Simulation summary

SnP (space group I4mm), -3% biaxial strain in the (001) plane | DFT (PBE) | min. optical phonon freq. at Γ (imag. as negative) 236.1 cm-1
ordered GaP₀.₅As₀.₅ (space group P3m1, #156), +2.4% (0001) biaxial strain, out-of-plane dimension fixed | MACE-MPA-0+D3(BJ) (machine-learned potential) | min. optical phonon freq. at Γ (imag. as negative) 80.43 cm-1
Ni₄Ti₃Al (space group Im3̄m, #229) | EAM (force field) | min. optical phonon freq. at Γ (imag. as negative) 23.46 cm-1
PtPdSi (space group F4̄3m, #216), uniaxial strain ε = +1.5% along [001] | rev-vdW-DF2 | min. optical phonon freq. at Γ (imag. as negative) 165.5 cm-1
In₄PAs₂Sb (space group P3m1, #156) | DFT-LDA | min. optical phonon freq. at Γ (imag. as negative) 30.08 cm-1
SiGe3 (space group P-6m2), +2% uniaxial strain along [1-100] | MACE-MPA-0 (machine-learned potential) | min. optical phonon freq. at Γ (imag. as negative) 59.46 cm-1
MgSn₅O₆ (space group Pm, #6) | MACE-MPA-0+D3(BJ) (machine-learned potential) | min. optical phonon freq. at Γ (imag. as negative) -30.91 cm-1
HfTaC₂ (space group P4/mmm, #123) | DFT (PBE) | min. optical phonon freq. at Γ (imag. as negative) 159.4 cm-1
Zn3Hg3Se2Te4 (space group P3m1) | Stillinger-Weber (force field) | min. optical phonon freq. at Γ (imag. as negative) 20.79 cm-1
BaAl₂ZrO₆ (space group R32, #155) | DFT-LDA | min. optical phonon freq. at Γ (imag. as negative) -239.0 cm-1
VSeS (space group P6̄m2, #187) | PBE+D3(BJ) | min. optical phonon freq. at Γ (imag. as negative) 20.07 cm-1
RuSi₂ (space group Fm3̄m, #225), lattice parameters set to NiSi₂ values | SevenNet-0 (machine-learned potential) | min. optical phonon freq. at Γ (imag. as negative) 286.8 cm-1
ordered HgSe₀.₅Te₀.₅ (space group P3m1, #156) | AM05 | min. optical phonon freq. at Γ (imag. as negative) 16.66 cm-1
Mg₂ZnO₃ (space group P3̄m1, #164) | DFT-LDA | min. optical phonon freq. at Γ (imag. as negative) 148.5 cm-1
MoSSe, sheet, biaxially strained in plane by -1.5% | PET-OMat-S (machine-learned potential) | min. optical phonon freq. at Γ (imag. as negative) 130.4 cm-1
aluminum sulfide (space group R3̄c, #167) | PET-MAD-S 1.6 (machine-learned potential) | min. optical phonon freq. at Γ (imag. as negative) 171.4 cm-1
ordered Zn₀.₂₅Cd₀.₇₅Te (space group P4̄3m, #215), ε = -3.6% along [110], all other strain components zero | MACE-MPA-0 (machine-learned potential) | min. optical phonon freq. at Γ (imag. as negative) 28.01 cm-1
CoPb₃S₄ (space group Cmmm, #65) | SevenNet-0 (machine-learned potential) (remark: not the ground state) | min. optical phonon freq. at Γ (imag. as negative) -129.5 cm-1
CdZnSeTe (space group R3m, #160) | DFT-LDA | min. optical phonon freq. at Γ (imag. as negative) 38.85 cm-1
TaWSi₄ (space group Cmmm, #65), ε = -2.25% along [001], all other strain components zero | r2SCAN meta-GGA | min. optical phonon freq. at Γ (imag. as negative) 151.8 cm-1
Mg2PCl (space group R3m), +1.2% biaxial strain in the (0001) plane | DFT (PBE) | min. optical phonon freq. at Γ (imag. as negative) 71.76 cm-1
TaWMo₂P₄ (space group Pmm2, #25) | MACE-MPA-0 (machine-learned potential) | min. optical phonon freq. at Γ (imag. as negative) 81.35 cm-1
Mg₂Al₅ (space group I4/mmm, #139) | SevenNet-l3i5 (machine-learned potential) | min. optical phonon freq. at Γ (imag. as negative) 49.96 cm-1
titanium trialuminide (space group Cmmm, #65) | r2SCAN meta-GGA | min. optical phonon freq. at Γ (imag. as negative) 96.09 cm-1
fct CoPt | DFT (PBEsol) | min. optical phonon freq. at Γ (imag. as negative) 162.7 cm-1
2H-CuScO2 (space group P63/mmc) | DFT (PBEsol) | min. optical phonon freq. at Γ (imag. as negative) 51.81 cm-1 | mean electronic dielectric constant ε_∞ 6.048 | static refractive index n(0) averaged over directions 2.459 | Δn (n_e − n_o) -0.163
TiVSi₂ (space group Pmm2, #25) | DFT-LDA | min. optical phonon freq. at Γ (imag. as negative) 109.6 cm-1
Al₂NP (space group R3m, #160) | DFT (PBEsol) | min. optical phonon freq. at Γ (imag. as negative) 148.1 cm-1
RbZn₄As₃ (space group P4/mmm, #123), (001) in-plane biaxial strain of +0.75% | DFT (PBE) | min. optical phonon freq. at Γ (imag. as negative) 28.37 cm-1
NiAs-type TiAs (space group P63/mmc), +0.8% biaxial strain in the (0001) plane | DFT (PBE) | min. optical phonon freq. at Γ (imag. as negative) 184.2 cm-1
K₂SbNbO₆ (space group P4/mmm, #123) | PET-OMat-S (machine-learned potential) | min. optical phonon freq. at Γ (imag. as negative) -183.8 cm-1
CuPt-ordered InP₀.₅As₀.₅, (0001) in-plane biaxial strain of -1.5% | PET-OMAD-S+D3(BJ) (machine-learned potential) | min. optical phonon freq. at Γ (imag. as negative) 42.11 cm-1